First-principles data

densified amorphous SiO2, one CH4 molecule, at one cell's bottleneck, in a ring of 8 Si and 8 O atoms, centred 1.65 Å from the nearest atom of the undisturbed glass, closest contact H to O 1.94 Å, at the transition state | r2SCAN+rVV10 (remark: the glass is a bond-switching model) | 7th highest harmonic eigenfrequency of the guest with the glass immobilised: 1390 cm^-1 | 8th highest harmonic eigenfrequency of the guest with the glass immobilised: 1370 cm^-1 | 9th highest harmonic eigenfrequency of the guest with the glass immobilised: 1340 cm^-1 | 10th highest harmonic eigenfrequency of the guest with the glass immobilised: 610 cm^-1 | 11th highest harmonic eigenfrequency of the guest with the glass immobilised: 490 cm^-1 | 12th highest harmonic eigenfrequency of the guest with the glass immobilised: 430 cm^-1
porous low-k organosilicate glass (SiCOH) with two methyl groups per three Si atoms (simulated as Si$_{27}$C$_{18}$O$_{45}$H$_{54}$), one NH3 molecule, at the top of the barrier in one periodic cell's bottleneck, closest contact 2.60 Å between N of the gas and H of the glass, opening centred 2.65 Å from the nearest atom of the undisturbed structure | r2SCAN+rVV10 (remark: the glass is a bond-switching model) | highest harmonic frequency of the guest (host atoms fixed): 3570 cm^-1 | 2nd highest harmonic frequency of the guest (host atoms fixed): 3560 cm^-1 | ω$_{harm}$ of the guest (3rd highest mode, fixed host): 3450 cm^-1 | 4th highest harmonic eigenfrequency of the guest with the glass immobilised: 1650 cm^-1 | 5th highest harmonic eigenfrequency of the guest with the glass immobilised: 1640 cm^-1 | 6th highest harmonic eigenfrequency of the guest with the glass immobilised: 1060 cm^-1